Simulation summary

When an O atom (neighbours Ga at 1.86 Å (which has 5 O), Zn at 1.88 Å (5 O), In at 2.10 Å (6 O), Zn at 2.15 Å (5 O)) in amorphous InGaZnO₄ quenched at 3 K/ps (defect-free, quenched sample 3, 1 eV broadening, energy scale calibrated to ZnO's measured peak) is calculated with r²SCAN with a full core hole (remark: such values missed their lab check; a learned potential made the glass), the O K-edge XANES onset energy at σ = 0.25 Mb is 532.24 eV, the center of gravity of the O K-edge absorption from 528 to 548 eV is 539.42 eV, the X-ray absorption peak energy Ep (O K edge, 1st of 3 peaks) is 534.4 eV, the O K-edge XAS peak position (peak 2 of 3) is 539.1 eV and the O K-edge XANES peak position (peak 3 of 3) is 541.2 eV.